MoHfP2 (P-3m1)
functional: MACE-MPA-0 (machine-learned potential)
remark: without LO-TO splitting
ω_max(Γ): 381 cm^-1

InHF2 (P4/mmm, tetragonal)
functional: PET-OMAD-S+D3(BJ) (machine-learned potential)
volume per atom: 16.2 Å3/atom